hexagonal SnAl3IrY3Ge (space group P-6, No. 174), uniaxially strained by -0.75% along [11-20] by MACE-MPA-0 (machine-learned potential) => strain energy 0.339 meV atom⁻¹, axial stress under uniaxial loading (tensile positive) -0.696 GPa
rhombohedral Pt3Zr2Mg2 (space group R-3m, No. 166) by DFT-r2SCAN => V/N 19.1 A^3/atom
rhombohedral Bi3AsS2Te4 (space group R3m, No. 160) by OFR2 => calculated minimum direct band gap 0.411 eV
Na2La2SbCl5 (space group I4/mmm) by evGW@r²SCAN => calculated E_gap 0.52 eV